Computed values

| Compound | Symmetry | System | Theory | Average phonon linewidth-to-frequency ratio at 300 K from the r2SCAN Boltzmann transport equation with the mass of one element modified [%] | Relative coherence contribution to the lattice thermal conductivity at 300 K (BTE, r2SCAN, one element's mass changed) [%] | 4-phonon to total scattering rate ratio τ$_{4ph}$⁻¹/τ$_{tot}$⁻¹ for heat-carrying modes with one element's mass rescaled (phonon BTE, r2SCAN, 300 K) [%] | Λ$_{50}$ at 300 K (phonon BTE, r2SCAN, mass of one element changed) [nm] |
|---|---|---|---|---|---|---|---|
| cubic GdRhTe | F$\bar{4}$3m, No. 216 | temperature: 300, mass of: Rh, mass: 25.0 | Boltzmann equation in r2SCAN, with Rh's mass set to 25 | 1.68 | 0.75 | 6.6 | 42.0 |